## InGaAl2O6 (space group R3), neutral Ga vacancy, 40-atom cell
DFT-PBEsol results
net spin moment of the cell: 3 μB
largest spin moment on one atom: 0.364 μB

## NbVC (space group P3m1)
PET-OMat-S (machine-learned potential) results
volume: 12.6 Å³/atom

## (11-20)-oriented Si2CGe surface (space group P3m1), 3.4 Å film
MS2 results
electron affinity: 4.44 eV

## (110)-oriented HfSnS4 surface (space group Imma), 5.1 Å film
DFT-PBEsol results
calculated band gap: 1.08 eV

## ZnSiO3 (space group R32)
DFT-PBE results
bulk modulus: 210 GPa
experiment: ZnSiO3 (ilmenite): bulk modulus 216 GPa (K' assumed 4, static compression XRD)

## PtCu, thin film exposing the (11-20) face, about 10 Å thick ({110} on the underlying cubic axes), with Co for the outermost Cu
DFT (r2SCAN) results
net magnetic moment: 0.38 μB/atom

## orthorhombic ZnSiN2 (space group Pna21), Ge substituting for Si, 1 in 8
DFT-PBE results
lattice constant a: 5.310 Å
lattice constant b: 6.328 Å
lattice constant c: 5.091 Å
mean distance from the doped site to its 4 nearest neighbours: 1.864 Å
change in volume per atom: 1.324 %

## Ga2AlNAs2 (space group Pm), neutral Al interstitial (Al_i), 24-atom cell, from the pure elements
PET-OMat-S (machine-learned potential) results
formation energy: 1.39 eV

## LiAuSn2 (space group P-3m1)
DFT-PBEsol results
volume: 21.8 Å³/atom

## Ti4C3N (space group Pm-3m), substitutional S impurity at the N site (S_N), 1 in 4
DFT-PBE results
remark: doubtful: it includes the strain energy of another functional's geometry
substitution energy: 2.04 eV

## (10-11)-oriented ilmenite NaNbO3 surface, 17.9 Å film
DFT-PBE results
surface energy: 0.57 J/m2

## (010)-oriented ordered Mg0.25Zn0.75O surface (space group Amm2), 4.0 Å film
PW91 results
remark: doubtful: it includes the strain energy of another functional's geometry
surface energy: 2.63 J/m2